Compound & Space group & System & Theory & Calculated HOMO-LUMO gap [eV] \\
\hline
BaSrSi & Pnma & Ca substituting for Ba, 1 in 8 & r2SCAN+D3(BJ) & 0.184 \\